With transition-state theory on ωB97M-V//r2SCAN+rVV10, we obtain for (cyclopentadienyl)tris(dimethylamido)hafnium adsorbed on a full inhibitor layer of butylphosphonic acid (bound by BuPO3H2 + OH* → PC4H10O3* + H2O; 3.4 per nm²) on amorphous SiO2 with 4.1 OH per nm² (1.45 nm² cell, gas at 10 Pa) (remark: not checked against measurements; one patch of a glass that a learned potential made; the slab has a lower form; with estimated vibrations) a log10 of the equilibrium fractional coverage by the intact molecule, ignoring reactions (250 °C) of -8.1.